Calculated properties

DFT-r2SCAN predicts that an O atom (bonded to 1 In and 2 Ga; 3.08 Å from the defect) at an O vacancy (charge 0; the missing O was bonded to 1 In, 1 Ga and 2 Zn; nearest metals Ga at 1.5 Å, In at 1.9 Å, Zn at 2.2 Å, Zn at 2.5 Å and In at 3.5 Å) in amorphous InGaZnO4 (cooled at 270 K/ps) (remark: not checked against measurements; a learned potential made the glass; with the core hole its sign may differ) has an O 1s binding energy shift in the initial-state approximation, relative to the O mean in the pristine film of 0.40 eV and an initial-state O 1s core-level binding energy shift relative to the same atom in the defect-free structure of -0.21 eV.